Relaxed structures from a DFT study of interstitial H in amorphous Al-Sn-Zn oxide (Al:Sn:Zn = 1:2:4)

They can include metastable forms and reference structures, such as a clean host or a free molecule. Learned potentials proposed many of the starting structures, and made any amorphous part.

A periodic cell (Al10HO95Sn20Zn40, charge -1), relaxed in HSE06:
166
Lattice="12.6498 0 0 0 12.6498 0 0 0 12.6498" pbc="T T T"
O 12.151 0.614 0.047
O 10.015 8.05 0.027
O 5.401 11.153 0.113
Zn 5.542 3.186 0.223
O 4.546 6.811 0.393
O 5.494 1.298 0.477
O 1.851 6.114 0.454
O 3.284 9.268 0.561
Al 3.637 10.96 0.622
O 12.453 3.686 0.718
O 9.923 5.039 0.797
Sn 9.728 10.066 0.839
O 7.522 3.415 0.924
O 1.703 11.352 1.012
Sn 3.482 5.374 1.271
Sn 0.223 9.837 1.327
O 7.95 9.226 1.412
O 2.044 1.308 1.616
O 10.207 2.114 1.645
Zn 6.87 5.342 1.739
H 12.044 11.29 1.713
Zn 11.183 0.268 1.848
Zn 8.286 1.87 1.804
Zn 10.438 7.173 1.784
Zn 4.418 8.183 1.751
O 5.186 4.364 1.929
O 9.611 11.739 1.939
Zn 1.183 3.018 2.082
O 11.101 9.094 2.053
Sn 10.923 4.05 2.213
Zn 5.277 0.582 2.26
O 3.906 11.72 2.32
O 2.645 4.145 2.746
O 11.605 5.904 2.679
O 7.186 0.706 2.828
O 5.538 9.262 2.797
Sn 1.972 12.286 2.821
O 3.371 6.872 2.874
O 6.459 6.643 3.055
Sn 7.333 8.43 3.131
O 1.19 9.602 3.115
O 0.083 0.201 3.199
O 9.042 7.234 3.239
Zn 8.207 11.68 3.254
O 12.332 3.146 3.381
Zn 4.456 3.433 3.423
O 9.438 4.177 3.652
Zn 4.7 10.594 3.898
O 4.729 1.667 3.969
Zn 2.43 8.273 3.977
Zn 2.801 5.49 4.162
Zn 12.407 6.502 4.269
O 7.781 9.957 4.317
Zn 12.34 9.628 4.388
O 10.38 1.195 4.458
Sn 12.36 1.568 4.616
Sn 9.398 5.932 4.702
Zn 5.86 6.018 4.745
O 2.588 12.179 4.721
Zn 6.492 1.016 4.767
O 10.614 10.469 4.75
Zn 9.213 2.67 4.897
O 1.549 6.676 4.97
O 11.373 8.021 5.029
O 5.692 11.82 4.973
O 4.471 4.674 5.106
O 3.623 9.361 5.144
Zn 3.284 1.298 5.186
O 1.543 2.166 5.172
O 8.29 12.446 5.178
O 7.624 5.352 5.559
O 11.199 5.513 5.59
Sn 10.213 12.147 5.638
Al 10.039 9.095 5.801
O 7.471 2.369 5.894
O 6.135 7.534 5.925
Zn 2.395 10.664 5.948
O 12.233 12.598 5.944
O 9.044 7.547 6.01
O 0.741 9.787 6.016
Sn 7.144 11 6.084
O 12.073 2.453 6.561
O 9.586 3.687 6.57
Zn 4.748 8.681 6.567
O 8.956 10.357 6.744
Al 1.375 2.866 6.801
Al 4.263 4.259 6.846
O 3.247 2.806 6.88
Zn 1.7 6.206 6.856
Al 7.535 7.081 6.863
Zn 11.534 7.173 6.927
Sn 7.705 3.96 7.198
Sn 11.353 4.258 7.229
O 0.753 4.489 7.181
O 6.702 0.003 7.448
O 10.045 0.473 7.384
Zn 8.216 1.125 7.416
O 11.022 9.054 7.402
O 5.834 10.197 7.406
O 3.413 5.618 7.506
Sn 12.03 0.738 7.803
O 5.716 3.868 7.883
Sn 0.314 9.502 7.914
O 0.664 7.421 7.986
O 7.738 5.738 8.052
O 2.256 10.124 8.165
O 1.19 1.761 8.263
O 10.837 5.904 8.271
O 7.796 8.247 8.268
O 0.02 11.594 8.448
O 3.679 12.634 8.398
O 4.754 8.087 8.472
Zn 3.359 1.822 8.618
Zn 9.488 9.565 8.588
O 8.386 2.598 8.759
Sn 5.507 11.856 8.818
Zn 9.117 6.697 9.019
Zn 3.885 6.484 9.146
O 11.254 3.386 9.156
Zn 2.09 11.813 9.165
Sn 6.321 9.078 9.311
Zn 3.286 9.134 9.443
O 7.309 10.881 9.559
Al 5.48 4.051 9.72
Zn 1.041 6.465 9.744
O 10.067 11.099 9.678
O 11.433 0.958 9.77
Al 9.889 2.037 9.833
O 3.928 3.176 9.828
Zn 0.401 2.788 9.862
O 12.491 9.48 9.902
O 4.764 10.331 9.93
Zn 10.928 5.105 10.149
O 9.853 8.204 10.067
O 5.233 5.676 10.155
Zn 7.193 1.749 10.346
O 2.59 7.533 10.298
O 5.724 0.478 10.391
O 1.373 4.552 10.447
Sn 11.858 11.473 10.409
O 8.774 0.698 10.468
Al 8.621 11.6 10.511
O 9.135 5.594 10.683
O 1.088 11.954 10.82
O 6.631 3.464 10.951
O 12.128 6.414 10.997
Al 2.724 3.554 11.079
O 1.687 2.117 11.244
O 6.76 8.364 11.164
Sn 11.491 8.365 11.281
O 9.87 2.982 11.36
Zn 8.536 7.412 11.603
Zn 5.809 6.632 11.67
Al 5.098 0.063 11.983
Sn 8.55 4.372 12.14
O 11.3 10.386 12.092
O 8.487 10.836 12.067
O 3.374 12.384 12.104
Zn 0.396 5.221 12.341
Zn 2.389 7.82 12.275
Sn 1.508 0.494 12.418
Zn 11.24 2.288 12.547
O 3.688 3.945 12.455
O 7.401 6.002 12.636
O 0.471 8.499 12.566
Zn 6.801 9.913 12.55

A periodic cell (Al10HO95Sn20Zn40, charge -1), relaxed in r2SCAN:
166
Lattice="12.6498 0 0 0 12.6498 0 0 0 12.6498" pbc="T T T"
O 7.355 6.032 0.042
O 10.105 8.104 0.113
O 5.381 11.039 0.068
Zn 5.493 3.132 0.281
O 4.352 6.891 0.308
O 5.478 1.245 0.501
O 1.78 6.033 0.548
O 12.365 3.688 0.642
O 2.947 9.299 0.739
Al 3.668 10.926 0.688
O 9.814 5.074 0.78
Sn 9.889 10.151 0.836
O 7.472 3.409 0.931
O 1.456 11.457 1.127
Sn 3.464 5.324 1.307
Sn 0.725 9.588 1.294
O 8.074 9.297 1.438
O 1.965 1.412 1.451
O 10.127 2.161 1.571
Zn 10.235 6.914 1.611
Zn 11.098 0.344 1.778
Zn 8.233 1.849 1.812
Zn 6.924 5.234 1.803
Zn 4.305 8.142 1.797
O 9.578 11.824 1.913
Zn 1.115 3.063 1.998
O 5.17 4.334 1.97
O 11.503 9.667 2.011
Sn 10.866 4.049 2.164
Zn 5.241 0.524 2.288
O 3.976 11.645 2.311
O 11.553 5.925 2.617
O 5.544 9.229 2.658
O 7.141 0.7 2.84
O 2.617 4.071 2.756
O 3.447 6.763 2.935
Sn 1.928 12.532 2.879
O 6.491 6.611 3.031
O 12.515 0.298 3.054
Sn 7.348 8.419 3.081
O 9.087 7.271 3.187
O 1.264 9.263 3.169
Zn 8.169 11.669 3.219
O 12.3 3.245 3.344
Zn 4.414 3.354 3.452
O 9.354 4.197 3.596
Zn 4.742 10.534 3.825
O 4.658 1.587 4.008
Zn 2.502 8.144 4.117
Zn 2.744 5.367 4.195
Zn 12.392 6.534 4.189
Zn 12.341 9.628 4.277
O 7.707 9.977 4.274
O 10.289 1.252 4.439
Sn 12.283 1.635 4.535
Sn 9.387 5.944 4.675
Zn 5.809 6.019 4.709
O 10.607 10.465 4.716
Zn 6.427 0.986 4.799
Zn 9.11 2.698 4.859
O 1.519 6.59 4.968
O 11.365 8.028 4.984
O 5.594 11.784 4.994
Zn 3.145 1.064 5.08
O 1.501 2.192 5.114
O 4.472 4.641 5.094
O 3.708 9.312 5.147
O 8.225 12.441 5.157
O 7.596 5.376 5.55
O 11.203 5.514 5.541
Sn 10.176 12.164 5.567
Al 10.039 9.096 5.775
O 7.411 2.367 5.884
O 6.132 7.536 5.887
O 12.234 12.622 5.855
O 9.023 7.56 5.964
O 0.789 9.746 5.952
H 1.44 12.416 6.019
Sn 7.098 10.982 6.083
Zn 2.564 10.468 6.172
O 2.387 12.376 6.259
O 12.031 2.471 6.51
O 9.547 3.709 6.521
Zn 4.771 8.632 6.625
O 8.931 10.344 6.711
Al 1.363 2.873 6.765
Al 4.25 4.267 6.843
Al 7.529 7.061 6.832
O 3.187 2.879 6.92
Zn 1.688 6.178 6.863
Zn 11.536 7.157 6.875
Sn 7.673 3.965 7.192
Sn 11.322 4.27 7.2
O 0.727 4.49 7.199
O 10.027 0.468 7.335
Zn 8.197 1.117 7.392
O 10.997 9.035 7.375
O 5.812 10.18 7.441
O 3.439 5.677 7.464
O 6.683 12.647 7.452
Sn 12.017 0.75 7.748
O 5.695 3.881 7.896
Sn 0.298 9.488 7.857
O 0.635 7.394 7.958
O 7.719 5.746 8.059
O 1.149 1.777 8.237
O 10.786 5.927 8.243
O 7.811 8.245 8.249
O 2.266 10.038 8.2
O 0.034 11.601 8.379
O 4.781 8.041 8.507
Zn 3.334 1.834 8.571
Zn 9.474 9.578 8.562
O 3.724 0.018 8.653
O 8.371 2.592 8.738
Sn 5.526 11.84 8.872
Zn 9.096 6.738 9.019
Zn 2.063 11.825 9.048
O 11.222 3.399 9.131
Zn 3.886 6.441 9.149
Sn 6.343 9.05 9.347
Zn 3.302 9.105 9.493
O 7.333 10.863 9.566
O 10.07 11.119 9.609
O 11.425 0.976 9.725
Al 5.479 4.057 9.734
Zn 1.004 6.432 9.686
Al 9.879 2.054 9.798
Zn 0.377 2.789 9.831
O 3.945 3.162 9.843
O 12.489 9.484 9.836
O 4.779 10.283 9.979
Zn 10.867 5.094 10.131
O 9.82 8.242 10.113
O 5.228 5.677 10.211
O 2.58 7.475 10.268
Zn 7.201 1.738 10.359
O 1.381 4.561 10.443
Sn 11.859 11.503 10.37
O 5.798 0.432 10.47
O 8.796 0.708 10.462
Al 8.649 11.607 10.497
O 9.095 5.661 10.697
O 1.11 11.934 10.763
O 6.673 3.479 10.947
O 12.087 6.388 10.947
Al 2.721 3.53 11.07
O 1.658 2.108 11.194
O 6.79 8.36 11.218
Sn 11.522 8.385 11.242
O 9.831 3.037 11.313
Zn 8.568 7.46 11.645
Zn 5.787 6.661 11.725
Al 5.073 0.002 12.007
O 11.37 10.394 12.025
Sn 8.438 4.374 12.075
O 8.566 10.844 12.058
Zn 2.456 7.625 12.214
O 3.339 12.312 12.192
Zn 0.372 5.204 12.269
Sn 1.44 0.47 12.369
O 0.545 8.367 12.424
Zn 11.192 2.274 12.466
O 3.696 3.932 12.454
O 12.032 0.56 12.58
Zn 6.901 9.937 12.596

A periodic cell (Al10HO95Sn20Zn40, charge -1), relaxed in HSE06:
166
Lattice="12.6498 0 0 0 12.6498 0 0 0 12.6498" pbc="T T T"
O 7.357 6.026 0.027
O 10.114 8.11 0.12
O 5.364 11.038 0.059
Zn 5.484 3.127 0.272
O 4.364 6.889 0.312
O 5.459 1.238 0.487
O 1.795 6.048 0.543
O 12.351 3.708 0.647
Al 3.657 10.934 0.695
O 9.794 5.06 0.799
O 2.942 9.307 0.751
Sn 9.889 10.159 0.822
O 7.463 3.406 0.91
O 1.454 11.459 1.131
Sn 3.468 5.334 1.299
Sn 0.725 9.598 1.303
O 1.943 1.415 1.428
O 8.084 9.296 1.432
O 10.126 2.172 1.587
Zn 10.225 6.904 1.617
Zn 11.103 0.346 1.782
Zn 8.228 1.853 1.793
Zn 6.905 5.253 1.782
Zn 4.309 8.145 1.795
O 9.583 11.817 1.907
Zn 1.11 3.075 1.99
O 5.164 4.343 1.959
O 11.505 9.702 1.98
Sn 10.864 4.053 2.175
Zn 5.246 0.52 2.279
O 3.98 11.642 2.312
O 11.556 5.918 2.615
O 2.62 4.084 2.737
O 5.56 9.219 2.659
O 7.147 0.699 2.835
O 3.444 6.768 2.924
Sn 1.92 12.559 2.856
O 6.517 6.619 3.043
O 12.518 0.309 3.068
Sn 7.362 8.424 3.071
O 9.089 7.271 3.204
O 1.238 9.238 3.166
Zn 8.173 11.665 3.218
O 12.296 3.238 3.34
Zn 4.413 3.367 3.45
O 9.376 4.21 3.614
Zn 4.749 10.527 3.825
O 4.664 1.597 4
Zn 2.491 8.14 4.122
Zn 2.754 5.375 4.181
Zn 12.375 6.525 4.202
Zn 12.335 9.617 4.3
O 7.715 9.959 4.274
O 10.306 1.263 4.451
Sn 12.292 1.644 4.541
Zn 5.839 6.007 4.717
Sn 9.384 5.951 4.685
O 10.61 10.47 4.743
Zn 6.435 0.984 4.789
Zn 9.128 2.714 4.875
O 1.515 6.576 4.966
O 11.346 8.024 4.99
O 5.631 11.772 4.984
Zn 3.139 1.069 5.058
O 1.496 2.204 5.122
O 4.471 4.645 5.097
O 3.703 9.312 5.152
O 8.252 12.424 5.157
O 7.616 5.353 5.555
O 11.182 5.512 5.56
Sn 10.199 12.18 5.551
Al 10.028 9.097 5.787
O 7.422 2.363 5.891
O 6.136 7.503 5.915
O 12.243 12.639 5.855
O 9.025 7.545 5.982
O 0.782 9.734 5.967
H 1.443 12.427 6.008
Sn 7.117 10.98 6.082
Zn 2.549 10.464 6.175
O 2.389 12.372 6.228
O 12.025 2.47 6.518
O 9.55 3.693 6.553
Zn 4.799 8.637 6.616
O 8.912 10.311 6.717
Al 1.355 2.87 6.772
Al 4.245 4.274 6.845
O 3.179 2.89 6.928
Zn 1.675 6.168 6.862
Al 7.534 7.049 6.852
Zn 11.513 7.156 6.888
Sn 7.677 3.951 7.197
Sn 11.317 4.262 7.213
O 0.711 4.481 7.206
O 10.038 0.444 7.32
Zn 8.21 1.106 7.39
O 10.997 9.034 7.38
O 5.834 10.18 7.434
O 3.43 5.676 7.467
O 6.696 12.63 7.455
Sn 12.013 0.748 7.746
O 5.695 3.881 7.89
Sn 0.292 9.48 7.861
O 0.63 7.396 7.957
O 7.724 5.723 8.059
O 1.14 1.766 8.231
O 2.246 10.041 8.207
O 10.785 5.912 8.251
O 7.805 8.22 8.274
O 0.02 11.597 8.369
O 4.789 8.057 8.51
O 3.735 0.013 8.643
Zn 3.353 1.835 8.564
Zn 9.471 9.569 8.567
O 8.37 2.577 8.736
Sn 5.533 11.837 8.866
Zn 9.092 6.721 9.03
Zn 2.061 11.831 9.045
O 11.226 3.4 9.145
Zn 3.902 6.451 9.141
Sn 6.346 9.057 9.344
Zn 3.31 9.11 9.477
O 7.331 10.859 9.57
O 10.06 11.116 9.605
O 11.408 0.963 9.707
Al 5.48 4.056 9.73
Zn 1.008 6.455 9.702
Al 9.875 2.048 9.804
Zn 0.395 2.803 9.814
O 3.949 3.162 9.845
O 12.477 9.481 9.831
O 4.79 10.289 9.959
Zn 10.877 5.105 10.136
O 9.83 8.232 10.124
O 5.231 5.672 10.204
O 2.592 7.483 10.269
Sn 11.851 11.489 10.341
Zn 7.197 1.73 10.366
O 1.384 4.562 10.449
O 5.79 0.421 10.465
O 8.792 0.703 10.466
Al 8.647 11.605 10.497
O 9.105 5.654 10.711
O 1.083 11.95 10.753
O 6.674 3.478 10.935
O 12.094 6.407 10.957
Al 2.723 3.53 11.069
O 1.665 2.106 11.188
O 6.789 8.365 11.206
O 9.813 3.027 11.319
Sn 11.519 8.396 11.251
Zn 8.575 7.464 11.646
Zn 5.789 6.666 11.713
O 11.344 10.402 11.995
Al 5.053 12.644 11.997
Sn 8.438 4.372 12.077
O 8.561 10.852 12.06
Zn 2.456 7.643 12.216
O 3.32 12.307 12.189
Zn 0.385 5.215 12.277
Sn 1.426 0.474 12.356
O 0.54 8.401 12.426
Zn 11.18 2.287 12.484
O 3.688 3.941 12.452
O 12.04 0.582 12.596
Zn 6.897 9.945 12.589
